ZnTiO3 (zinc titanium oxide) (space group P-1, #2)
functional: r2SCAN
modulus of the titanium nuclear quadrupole coupling e²Qq/h: 18.2 MHz
highest pure quadrupole resonance frequency of titanium: 3.68 MHz

BaZn2Hf2O7 (barium zinc hafnium oxide) (space group I4/mmm, #139)
functional: r2SCAN
modulus of the zinc nuclear quadrupole coupling e²Qq/h: 11.0 MHz
highest pure quadrupole resonance frequency of zinc: 3.31 MHz
electric field gradient V_zz at Hf: 3.36 ×10²¹ V/m²
η_Q(Hf): 0.02
modulus of the hafnium nuclear quadrupole coupling e²Qq/h: 274 MHz
highest pure quadrupole resonance frequency of hafnium: 58.7 MHz

Ti-Mn-Rh-Al compound Ti3MnRh2Al3 (space group P-62m, #189)
functional: r2SCAN
modulus of the manganese nuclear quadrupole coupling e²Qq/h: 20.2 MHz
highest pure quadrupole resonance frequency of manganese: 6.07 MHz
electric field gradient V_zz at Rh: 4.02 ×10²¹ V/m²
η_Q(Rh): 0.00
electric field gradient V_zz at Al: 1.08 ×10²¹ V/m²
η_Q(Al): 0.18

AgCd2AlO4 (silver cadmium aluminum oxide) (space group I-42m, #121)
functional: r2SCAN
modulus of the aluminum nuclear quadrupole coupling e²Qq/h: 0.311 MHz
highest pure quadrupole resonance frequency of aluminum: 0.093 MHz
electric field gradient V_zz at O: -1.78 ×10²¹ V/m²
η_Q(O): 0.82
modulus of the oxygen nuclear quadrupole coupling e²Qq/h: 1.10 MHz
highest pure quadrupole resonance frequency of oxygen: 0.301 MHz